- tetragonal-phase (P4mm) BaTiO3 (001) capacitor with a SrO-ended SrRuO3(001) lower electrode and an Ir(001) upper electrode, shorted, 17 cation planes, TiO2-terminated, cubic perovskite SrRuO3 and fcc Ir electrodes strained to the film, abrupt single-domain model, P down, planes numbered from the top interface: r2SCAN+rVV10 (remark: not checked against measurements) plane-resolved DOS at E = E_F in cation plane no. 13 0.00024 per eV per cation, plane-resolved DOS at E = E_F in cation plane no. 14 2.2e-05 per eV per cation, plane-resolved DOS at E = E_F in cation plane no. 15 0.0032 per eV per cation, plane-resolved DOS at E = E_F in cation plane no. 16 0.0012 per eV per cation, plane-resolved DOS at E = E_F in cation plane no. 17 0.059 per eV per cation
- a shorted capacitor of tetragonal (P4mm) PbTiO3 (001) on SrO-ended SrRuO3(001) and under Pt(001), 17 cation planes thick, ending in TiO2, cubic perovskite SrRuO3 and fcc Pt strained to fit the film, abrupt single-domain model, polarized away from the top interface, reached by spontaneous reversal from the opposite polarity, planes counted from the interface that the polarization points away from: r2SCAN+rVV10 (remark: not checked against measurements) plane-resolved DOS at E = E_F in cation plane no. 13 0.11 per eV per cation, plane-resolved DOS at E = E_F in cation plane no. 14 0.0032 per eV per cation, plane-resolved DOS at E = E_F in cation plane no. 15 0.39 per eV per cation, plane-resolved DOS at E = E_F in cation plane no. 16 0.0049 per eV per cation, plane-resolved DOS at E = E_F in cation plane no. 17 0.33 per eV per cation